formula  space group  case  functional  remark  defect formation energy [eV]
Hg3Se5TeZn3  P3m1  neutral selenium-on-mercury antisite (next to 4 Se), 36-atom cell, from the pure elements  DFT (PBE)  doubtful: it includes the strain energy of another functional's geometry  1.36
ordered MoSe0.25Te1.75  P3m1  neutral tellurium vacancy (site 1 of 7), 36-atom cell, from the pure elements  rev-vdW-DF2  -  2.69